| Formula | Space group | Case | Theory | Result |
|---|---|---|---|---|
| BiAsSe | #62 | (110) surface plane, d_slab = 7.0 Å | r2SCAN | mean distance to the nearest neighbour 2.595 Å; distance between the film's outermost nuclei 6.561 Å; shortest distance between two atoms 2.398 Å |
| TaBSe | R-3m | sheet, 2 layers | r2SCAN+D3(BJ) | mean distance to the nearest neighbour 2.289 Å; height between the outermost atoms 16.48 Å; mean spacing of the layers 9.845 Å |